Task: estimate the r2SCAN+U result for CaNi(SO4)2 (No. 12).
Answer: bulk modulus B0 70 GPa

Q: What does r²SCAN give for Sr7MgMn4Sb4O24 (No. 1)?
A: The bulk modulus B0 is 137 GPa.

Q: What does r²SCAN give for Cs2K2TeO5 (No. 136)?
A: The bulk modulus B0 is 41 GPa.

Task: estimate the DFT-LDA result for SrNi4Sn2 (No. 140).
Answer: bulk modulus B0 127 GPa

Q: What does r²SCAN give for TaNb2Mo2 (No. 63)?
A: The bulk modulus B0 is 217 GPa.

Q: What does r²SCAN give for Na3Sr3GaP4 (P63mc)?
A: The bulk modulus B0 is 40 GPa.

Task: estimate the r²SCAN result for Sc2Zr (C2/m).
Answer: bulk modulus B0 68 GPa

Task: estimate the r2SCAN+rVV10 result for K3SiTe3 (No. 12).
Answer: bulk modulus B0 18 GPa

Q: What does r²SCAN give for TiSnO4 (I41md)?
A: The bulk modulus B0 is 219 GPa.

Task: estimate the r²SCAN result for LaScSb (No. 139).
Answer: bulk modulus B0 62 GPa

Q: What does GGA-PBEsol give for HfZr2N3 (No. 164)?
A: The bulk modulus B0 is 274 GPa.

Task: estimate the r²SCAN result for Ba3La4O9 (No. 146).
Answer: bulk modulus B0 94 GPa

Q: What does r²SCAN give for NaNi2O4 (No. 10)?
A: The bulk modulus B0 is 99 GPa.

Task: estimate the GGA-PBEsol result for Nb3V (No. 63).
Answer: bulk modulus B0 183 GPa

Task: estimate the r2SCAN+rVV10 result for MgAl8 (No. 139).
Answer: bulk modulus B0 84 GPa

Q: What does r²SCAN give for BaPd2As2 (P4/mmm)?
A: The bulk modulus B0 is 63 GPa.

Q: What does r²SCAN give for Ho2AlSi2 (Immm)?
A: The bulk modulus B0 is 97 GPa.

Q: What does GGA-PBEsol give for InHf3N2 (No. 194)?
A: The bulk modulus B0 is 185 GPa.

Task: estimate the r2SCAN+rVV10 result for CdBe4Te5 (No. 82).
Answer: bulk modulus B0 56 GPa

Task: estimate the r²SCAN result for Pt2InBi (No. 187).
Answer: bulk modulus B0 126 GPa

Task: estimate the r²SCAN result for pyrite-type osmium ditelluride.
Answer: bulk modulus B0 140 GPa

Q: What does r²SCAN give for calcium magnesium oxide (No. 59)?
A: The bulk modulus B0 is 136 GPa.

Q: What does r2SCAN+rVV10 give for In2MoO6 (No. 136)?
A: The bulk modulus B0 is 195 GPa.

Q: What does r2SCAN+rVV10 give for BiSbTe3 (No. 10)?
A: The bulk modulus B0 is 30 GPa.